| compound | symmetry | system | theory | calculated bandgap [eV] |
|---|---|---|---|---|
| InBe₂AgSe₄ | I4̄, #82 | - | hybrid DFT (HSE06) | 2.1 |
| PdCs₂GeO₄ | P4₂/m, #84 | start: r²SCAN | GW (G0W0@r²SCAN) | 2.3 |